{"compound": "NbHf₃O", "space_group": "R-3m", "method": "LAK", "average DOS within approximately ±0.4 eV of the Fermi level [states/eV per atom]": 0.506}
{"compound": "AlAu₃Ag₄Cu", "space_group": "Cm", "method": "SG4", "remark": "doubtful: it includes the strain energy of another functional's geometry", "excess enthalpy over a mechanical mixture of Cm Ag₄Au₄Al and Cm Cu₄Ag₄Al [meV per atom]": -17.29}
{"compound": "Hf4MoPd", "space_group": "P4/mmm", "method": "r2SCAN+SOC", "remark": "doubtful: it includes the strain energy of another functional's geometry", "enthalpy of formation [eV per atom]": -0.22}
{"compound": "Al₃TiZr₂", "space_group": "P6₃/mmc", "system": "neutral vacancy on the Ti sublattice (VTi), 36-atom cell, from the pure elements", "method": "vdW-DF3-opt2", "remark": "doubtful: it includes the strain energy of another functional's geometry", "ΔEf [eV]": 1.22}